transition-state theory on r2SCAN+rVV10 gives Au/Ir(111) (single adatom, B step, triangular microfacet) (remark: this method missed its lab check on barriers; the program warned about an electronic state) a Γ_hop per path on the terrace at 25 °C of 1.5e+09 s⁻¹, a Γ_hop per path on the terrace at 100 °C of 5.8e+09 s⁻¹ and a Γ_hop per path on the terrace at 250 °C of 2.7e+10 s⁻¹.
transition-state theory on RPBE with PBEsol's prefactor gives a single Pd adatom at a close-packed step of Pd(100) (remark: the same calculation in r2SCAN+rVV10 missed its lab check on barriers; the slab's magnetism may be an artefact) a Γ_hop per path on the terrace at 25 °C of 19 s⁻¹, a Γ_hop per path on the terrace at 100 °C of 3400 s⁻¹, a Γ_hop per path on the terrace at 250 °C of 1.2e+06 s⁻¹ and a Γ_hop per path on the terrace at 400 °C of 3.2e+07 s⁻¹.
transition-state theory on PBEsol with r2SCAN+rVV10's prefactor gives a single Zn adatom at a B step (with a triangular microfacet) of Al(111) (remark: the same calculation in r2SCAN+rVV10 missed its lab check on barriers) a Γ_hop per path on the terrace at 25 °C of 6.8e+10 s⁻¹.
transition-state theory on r2SCAN+rVV10 with RPBE's prefactor predicts that a single Pd adatom at an A step (with a square microfacet) of Co(0001) (remark: this method missed its lab check on barriers) has a Γ_hop per path on the terrace at 25 °C of 2.9e+09 s⁻¹, a Γ_hop per path on the terrace at 100 °C of 1.1e+10 s⁻¹ and a Γ_hop per path on the terrace at 250 °C of 4.5e+10 s⁻¹.